DFT results

PBEsol on HSE06 geometries gives Sn at the Si position complexed with C at the O position (SnSi–CO) in α-quartz SiO₂ (space group P3₂21, trigonal) (charge -1, spin 1/2, about C1 symmetry, nucleus: O with 2 Si at 1.59 to 1.62 Å, 2.76 Å from the atom with the most spin) an a_iso(¹⁷O) of -4.67 MHz, a uniaxial hyperfine constant b of the oxygen-17 nucleus (A∥ = a + 2b) of -1.52 MHz, an eQV_zz/h at the ¹⁷O nucleus of -4.80 MHz and an integrated spin magnetization in the atom's Voronoi volume of 0.009 electrons.
r2SCAN on HSE06 geometries gives interstitial H (Hᵢ) in m-HfO₂ (charge 0, spin 1/2, about C1 symmetry, nucleus: O with 4 Hf at 2.12 to 2.25 Å and 1 H at 2.20 Å, 2.2 Å from the atom with the most spin) (remark: this charge is never the stable one; in a test radical the isotropic part was over 25% off the all-electron value) an a_iso(¹⁷O) of -34.7 MHz and a uniaxial hyperfine constant b of the oxygen-17 nucleus (A∥ = a + 2b) of -8.25 MHz.